Simulation summary

| Compound | Space group | Method | Remark | Energy relative to the P63mc structure [meV/atom] |
|---|---|---|---|---|
| cubic zinc(II) sulfide | - | r2SCAN+rVV10 | doubtful: it includes the strain energy of another functional's geometry | -1.21 |
| silicon carbide | P6$_3$/mmc | SCAN | doubtful: it includes the strain energy of another functional's geometry | 851.5 |
| NaCl-type molybdenum mononitride | - | DFT (PBE) | doubtful: it includes the strain energy of another functional's geometry | 391.5 |